RbH2SI (space group Pmma) by r2SCAN+rVV10 -> hole density of states mass 2.9 m_e, effective density of valence states at 300 K 1.2e+20 per cm³, distance to the next valence band 0.00 eV
CoN$_{2}$F$_{2}$ (space group #164) by r2SCAN+rVV10 -> field gradient Vzz (Co) 9.10 ×10²¹ V/m², field gradient's asymmetry (Co) 0.01, quadrupole coupling size (Co) 92.4 MHz, highest NQR line (Co) 19.8 MHz, field gradient Vzz (N) -11.5 ×10²¹ V/m², field gradient's asymmetry (N) 0.00
NiSb2Se4 (space group C2/m) by r2SCAN+rVV10 -> electron mass within layers 0.61 m_e, electron density of states mass 2.3 m_e, effective density of conduction states at 300 K 9e+19 per cm³, distance to the next conduction band of its spin 0.13 eV, hole mass 1.3 m_e, hole mass within layers 1.0 m_e
LaMgPd$_{2}$Al (space group #129) by r2SCAN meta-GGA (remark: metallic, and in good metals electrons carry most of the heat) -> bulk over shear modulus 4.23, longitudinal sound speed 4.09 km/s, transverse sound speed 1.73 km/s, mean sound speed 1.96 km/s, Debye temperature 212 K, minimum lattice thermal conductivity 0.56 W/(m K)
Sc$_{4}$RhAgGa$_{2}$ (space group #166) by r2SCAN meta-GGA -> interband ε2 (0.5 eV) 72, interband ε2 (0.75 eV) 27, interband ε2 (1 eV) 16, interband ε2 (1.25 eV) 13, interband ε2 (1.5 eV) 12, interband ε2 (2 eV) 12
La8AsSe4S3 (space group R-3m) by r2SCAN+rVV10 -> colour CIELAB (L*) 46, colour CIELAB (a*) 18, colour CIELAB (b*) -6, colour CIELAB (C*) 19
Co$_{4}$PdPt$_{5}$ (space group #123) by r2SCAN meta-GGA -> unscreened plasma energy of free electrons 6.51 eV, least unscreened plasma energy over polarisations 5.04 eV, plasmonic quality −ε1/ε2 at 633 nm 0.43, sunlight absorbed by an opaque piece 29 %, daylight through a 10 nm film 17 %, width of hyperbolic range 0.00 eV
YIr2Si2 (space group P4/nmm) by r2SCAN meta-GGA -> mean Bader charge (Y) 1.82 e, mean Bader charge (Ir) -2.04 e, mean Bader charge (Si) 1.13 e
SrHf$_{4}$(PO$_{4}$)$_{6}$ (space group #148) by r2SCAN meta-GGA -> nearest neighbours (P–O) 1.52 Å, nearest neighbours (Hf–O) 2.01 Å, nearest neighbours (Sr–O) 2.60 Å
La$_{11}$Ni$_{4}$Si$_{6}$ (space group #12) by r2SCAN meta-GGA -> energy of formation -0.64 eV per atom
C$_{14}$H$_{19}$IN$_{2}$ (space group #2) by r2SCAN+rVV10 -> mean Bader basin volume (C) 10.2 Å³, mean Bader basin volume (H) 6.4 Å³, mean Bader basin volume (N) 10.9 Å³, mean Bader basin volume (I) 54.1 Å³
MnAuAl2 (space group P4/mmm) by r2SCAN meta-GGA -> wavelength (dip in reflectance) 390 nm, reflectance (dip in reflectance) 42 %